Computed values

An interstitial H atom (H_i) in trigonal Te (with the pure elements as reservoirs) was studied in HSE06 (remark: an unsure finite-size correction; not checked against measurements), where its formation energy with the Fermi level at midgap equals 1.07 eV, its lowest-formation-energy charge state at midgap equals 1 e, its E_form at the VBM (q = +1) equals 0.71 eV, its E_form at the VBM (q = 0) equals 1.27 eV and its E_form at the VBM (q = -1) equals 1.86 eV. a neutral Ta atom interacting with a neutral Tl atom in vacuum (lowest electronic state found, spin-unrestricted) was studied in scalar-relativistic r2SCAN, where its ⟨S^2⟩ at 1.6 Å separation equals 6.07, its ⟨S^2⟩ at 1.8 Å separation equals 6.11, its ⟨S^2⟩ at 2 Å separation equals 12.01, its ⟨S^2⟩ at 2.2 Å separation equals 12.01, its ⟨S^2⟩ at 2.4 Å separation equals 12.01 and its ⟨S^2⟩ at 2.6 Å separation equals 6.06. gaseous CHFClBr (name: bromochlorofluoromethane) was studied in ωB97X-D3(BJ), where its Br–C–H interatomic angle equals 108 deg, its Cl–C–F interatomic angle equals 110 deg, its Cl–C–H interatomic angle equals 109 deg and its F–C–H interatomic angle equals 110 deg. Within r2SCAN+SOC + Boltzmann transport with a constant relaxation time, orthorhombic SrZnSb2 [Pnma, No. 62] (r2SCAN structure, axes b < c < a) (remark: the same calculation in r2SCAN missed its lab check on Hall coefficients for a constant mean free path; without dispersion, so weakly bound layers or chains may lie too far apart; its Fermi surface is small, so slight doping could change this greatly) is found to have a normal Hall coefficient at 295 K (low field along a, negative for n-type conduction) of -113 ×10⁻¹⁰ m³/C, an ordinary Hall coefficient R0 at 295 K in a weak field parallel to b (negative for electron-like carriers) of 438 ×10⁻¹⁰ m³/C, a low-field ordinary RH (295 K, H ∥ c) of 373 ×10⁻¹⁰ m³/C and a direction-averaged initial slope dρ_H/dB of the ordinary Hall resistivity at 295 K (negative if electron-like) of 233 ×10⁻¹⁰ m³/C. Within LAK on r2SCAN geometries, an O atom (bonded to 3 In and 1 Zn at 1.91 to 2.22 Å) in amorphous phase of In-Ga-Zn-O with 10:1:1 cation stoichiometry (defect-free, quenched sample 3) (remark: such values missed their lab check; a learned potential made the glass) is found to have a ¹⁷O quadrupolar coupling constant C_Q of 1.68 MHz. the aqueous cleavage of the Si-O bond of Si(OSi(OH)3)2F-OSi(OH)3 (a cluster model of SiO2) by F⁻ (3 further explicit waters, etchant at 1 mol/L, associative path) was studied in ωB97M-V/C-PCM//B3LYP-D4 (remark: this method missed its lab check; in ωB97M-V/SMD it lies below a neighboring minimum, so is no barrier from that side), where its ΔG‡(TS1) vs. separated reactants (Si–F formation, 25 °C) equals 10.4 kJ mol⁻¹. Within PBEsol, GaN (wurtzite), Y content 41.7% of cation sites (stress-free, one quasi-random Ga28Y20N48 cell) (remark: not checked against measurements) is found to have a kt^2 of 14.7 %. Within rev-vdW-DF2, the reaction CH3CHCHC* → CH2CHCHC* + H* on Co/Si-terminated CoSi(100) is found to have a dTS(C-H), breaking bond of 1.78 angstrom, an imaginary frequency of the transition state (magnitude, rigid slab) of 286 cm^-1, a net QTAIM charge on the adsorbate in the transition state of -1.64 e and a ZPE difference between transition state and initial state of -0.13 eV. Within scalar-relativistic LDA, a neutral W atom interacting with a neutral Os atom in vacuum (lowest electronic state found, head-on collision, by centre-of-mass energy) (remark: not checked against measurements) is found to have an apsis of the collision at 300 eV of 0.981 angstrom, an apsis of the collision at 1000 eV of 0.760 angstrom and an apsis of the collision at 3000 eV of 0.579 angstrom. inward diffusion of B at the Si-terminated tetragonal MoSi2(112) surface (1.2 B atoms/nm², from its most stable site up to 2.15 Å deep to that 2.15 to 4.3 Å deep) was studied in BEEF-vdW + harmonic transition-state theory on rescaled rev-vdW-DF2 geometries and vibrations (remark: not checked against measurements; a lower route may have been missed), where its log₁₀(k/s⁻¹) at 200 °C equals -3.7, its log₁₀(k/s⁻¹) at 300 °C equals -0.8 and its log₁₀(k/s⁻¹) at 400 °C equals 1.2. The reaction Ti* + H(Me2amd)(g) → Ti(Me2amd)* + H* (on O) (Me2amd = N,N'-dimethylacetamidinate) at a top Ti atom (originally bonded to 5 O) on clean rutile TiO2(110) surface (1.15 nm² cell) was studied in HSE06-D3(BJ)//r2SCAN+rVV10 (remark: not checked against measurements; sensitive to the slab's thickness), where its reaction energy for uptake of the ligand equals -2.39 eV. A Ge atom occupying an Y lattice site (Ge_Y) in monoclinic YAl3N4 [Cm, No. 8] (an ordered alloy, in the growth that favours it most, with chemical potentials relative to the elements of 0 eV for Ge and -2.89 eV for Y) was studied in r2SCAN with HSE06 band edges (remark: the host itself is unstable; the chemical potentials are unsure; not checked against measurements), where its E_form at the VBM (q = +1) equals -3.94 eV and its formation energy with the Fermi level at midgap equals -2.09 eV. Within HSE06, hydrogen interstitial defect in a-In-Zn-O, In/Zn = 5/1 (mean over samples, Fermi level at the conduction band minimum, against ½H2) (remark: a learned potential made the glass; not checked against measurements) is found to have a formation energy at the most stable site in charge state +1 of -1.64 eV and a most-stable-site formation energy (charge -1, only hydridic H counted at -1) of 0.99 eV. the surface reaction CH2NH_ads → CHNH_ads + H_ads on single-crystal Rh(111) was studied in optB88-vdW//rev-vdW-DF2 (remark: not checked against measurements), where its energy of reaction with all species adsorbed separately equals -0.15 eV. Within ωB97M-V//ωB97X-D3(BJ), the electron-induced cleavage of a free MgCl(SH) molecule into neutral MgCl, the SH⁺ fragment ion and 2 outgoing electrons (remark: not checked against measurements) is found to have a 0 K thermochemical threshold energy of 13.98 eV. Within r2SCAN+rVV10, P42/nmc tetragonal Hf0.5Zr0.5O2 containing 6.25% tellurium on the metal sites (stress-free, one quasi-random Hf15Zr15Te2O64 cell) is found to have an average Bader charge of Te of 2.50 e, an average Bader charge of Hf of 2.73 e, an average Bader charge of Zr of 2.70 e and an average Bader charge of O of -1.35 e. Within HSE06, the N_O defect in melt-quenched amorphous InGaZnO4 (quench rate: 270 K/ps) (at an O site originally bonded to Ga at 1.90 Å, Zn at 1.98 Å, Zn at 2.05 Å, In at 2.19 Å) (remark: a learned potential made the glass; not checked against measurements, and a related check on crystals missed; a single hole may be bound too weakly; one site in one model) is found to have an effective correlation energy U_eff of -0.04 eV. Within r2SCAN on HSE06 geometries, a C atom occupying an O lattice site adjacent to a C atom occupying an O lattice site (C_O–C_O) in baddeleyite-type HfO2 (charge +1, spin 1/2, on the O site with 3 Hf at a mean 2.08 Å and the O site with 3 Hf at a mean 2.08 Å, about C1 symmetry, nucleus: Hf with 5 O at 2.08 to 2.18 Å and 2 C at 2.22 to 2.29 Å, 2.29 Å from the atom with the most spin) is found to have an atomic spin population (Voronoi partitioning) of 0.163 electrons. cubic IrAl [Pm-3m, No. 221] was studied in PBEsol on rescaled r2SCAN geometries (remark: not checked against measurements), where its bulk ballistic G/A along [111] (T = 300 K) equals 0.325 ×10¹⁵ S/m². Within PBEsol on HSE06 geometries, an interstitial Tc atom (Tc_i) in c-Si (charge 0, spin 1/2, about D2d symmetry, nucleus: Si with 4 Si at 2.35 to 2.36 Å, 4.52 Å from the atom with the most spin, mean of 8 alike) (remark: not a gapped ground state in this method; sensitive to the k-mesh; the isotropic part lacks core polarization) is found to have an isotropic part of the ²⁹Si hyperfine tensor of -13.2 MHz and a ²⁹Si dipolar hyperfine coupling T (A∥ = a_iso + 2T) of -0.41 MHz. a 5-layer stack of WSe2 in AbA BcB CbC AcA CaC stacking (sites lettered from the bottom, anions in capitals) was studied in rev-vdW-DF2 (remark: not checked against measurements), where its mean on-site electrostatic potential of layer 2 with respect to that of layer 1 (layers labeled from the bottom) equals -41.8 mV, its mean on-site electrostatic potential of layer 3 with respect to that of layer 2 (layers labeled from the bottom) equals 0.0 mV, its mean on-site electrostatic potential of layer 4 with respect to that of layer 3 (layers labeled from the bottom) equals 51.5 mV and its mean on-site electrostatic potential of layer 5 with respect to that of layer 4 (layers labeled from the bottom) equals -9.2 mV. Within r2SCAN-D4//ωB97X-D3(BJ), the gas-phase dissociative electron attachment e⁻ + TiF4(PH3) → TiF3(PH3)⁻ + F (remark: not checked against measurements) is found to have a 0 K thermochemical threshold energy of 4.95 eV. Within r2SCAN, O vacancy with 2 added F atoms near the amorphous SiO2/amorphous InGaZnO4 interface (5.6 Å into the amorphous SiO2 from interface 1) (remark: one site in one model; shallow levels aren't counted) is found to have a stable charge state at the VBM of amorphous InGaZnO4 of 1 e and an equilibrium charge state at EF = EC in a-InGaZnO4 of 0.00 e. Within transition-state theory on optB88-vdW//r2SCAN+rVV10, H2 adsorbed on a full inhibitor layer of trimethoxy(propyl)silane (bound by Si(nPr)(OMe)3 → SiC5H13O2* + CH2O* + ½ H2; 2.0 per nm²) on bare W(110) (1.48 nm² cell, gas at 10 Pa) (remark: r2SCAN+rVV10 missed its lab check on layers' densities and losses; the reference surface relaxed to a lower form) is found to have a log10 of the equilibrium fractional coverage by the intact molecule at 250 °C, ignoring reactions of -6.5. Within r2SCAN+rVV10, ZrCl4 adsorbate on a clean MgO(100) substrate (coverage 0.71 per nm², intact) (remark: a bond of the surface opens) is found to have an E_def,surf of 1.49 eV, an adsorbate preparation energy of 2.32 eV, an adsorbate-surface interaction energy relative to the deformed fragments of -6.23 eV, a nonlocal dispersion component of E_ads of -0.48 eV, a ΔZPVE upon adsorption of 0.03 eV and a harmonic wavenumber of the highest-frequency adsorbate mode of 669 cm^-1. Within r2SCAN+rVV10, a free-standing (010) film of 6 cation layers cut from monoclinic (P21/c) Hf0.5Zr0.5O2 (Hf and Zr in alternate planes, with 2 H2O taken up on each face per 27 Å² cell) (remark: not checked against measurements) is found to have a relative change in interlayer spacing from the bulk value for cation layers 1 and 2 (layer 1 at the surface, mean of the two faces) of 0.2 %, a relative change in interlayer spacing from the bulk value for cation layers 2 and 3 (layer 1 at the surface, mean of the two faces) of 0.1 % and a relative change in interlayer spacing from the bulk value for cation layers 3 and 4 (layer 1 at the surface, mean of the two faces) of 0.0 %. Within DD-PBE0 on r2SCAN geometries, an extra Li atom in amorphous SiBCN with 8% H (charge +1, mean over cells) (remark: not checked against measurements; the glass is a bond-switching model; the guest binds to a flaw of the glass in some cells) is found to have an energy barrier to migrate 10 Å from the most stable site of 1.24 eV. the gas-phase oxidative addition Rh(EtCp) + NH3 → RhH(EtCp)(NH2) was studied in r2SCAN-D4//ωB97X-D3(BJ) (remark: the same calculation in ωB97M-V missed its lab check on transition metals' reaction enthalpies), where its heat of reaction ΔH at 298 K equals -174.5 kJ mol⁻¹. The reaction Cl(g) → Cl(surface) on Cl/TiN(100) with 5.6 Cl atoms nm⁻² adsorbed on the originally clean surface (0.71 nm² cell) was studied in r2SCAN+rVV10 (remark: not checked against measurements), where its average reaction energy from zero to this coverage equals -3.92 eV. Within r2SCAN+rVV10, the removal of one surface atom as AlF3(g) on hydroxylated α-Al2O3(0001), with 15.3 bridging OH per nm², after adsorbing 5.8 HF per nm² (1.37 nm² cell) (remark: not checked against measurements; a rebuilt layer, which a real surface needn't reach; an upper bound) is found to have a removal energy at the easiest site found, with any ligands taken from the surface of 4.85 eV. An O atom (of a hydroxyl; neighbours Zn at 2.08 Å (which has 4 O), In at 2.17 Å (5 O), In at 2.31 Å (5 O); H at 1.009 Å; 1.01 Å from the defect) at interstitial H (charge +1; as a hydroxyl; nearest metals Zn at 2.4 Å, In at 2.5 Å, In at 2.6 Å, In at 2.7 Å and In at 2.7 Å) in amorphous phase of In-Ga-Zn-O with 4:1:1 cation stoichiometry was studied in r2SCAN (remark: not checked against measurements; a learned potential made the glass; without the cell's charged background, about 0.2 eV higher per unit of positive charge; with the core hole its sign may differ), where its O 1s binding energy shift without final-state effects, relative to the O average in the defect-free film equals 0.69 eV and its initial-state contribution to the O 1s binding energy shift, referenced to the same atom with no defect present equals 0.55 eV. A Ru atom occupying a C lattice site (Ru_C) in 4H-SiC (4H polytype, quasi-cubic (k) C site, neutral, 1e20 defects/cm³) was studied in HSE06 (partly with r2SCAN force constants) + T-matrix and Boltzmann transport (remark: the same calculation in r2SCAN missed its lab check; from a small supercell, whose images affect the defect strongly; rough, as it relaxed to another structure than r2SCAN's; that move may be an artifact of one k-point), where its mean phonon-defect scattering rate at 2 THz (force-constant perturbation only) equals 0.19 ns⁻¹, its mean phonon-defect scattering rate at 3 THz (force-constant perturbation only) equals 1.1 ns⁻¹, its mean phonon-defect scattering rate at 4 THz (force-constant perturbation only) equals 6.6 ns⁻¹, its mean phonon-defect scattering rate at 6 THz (force-constant perturbation only) equals 72 ns⁻¹, its mean phonon-defect scattering rate at 8 THz (force-constant perturbation only) equals 130 ns⁻¹ and its mean phonon-defect scattering rate at 12 THz (force-constant perturbation only) equals 140 ns⁻¹.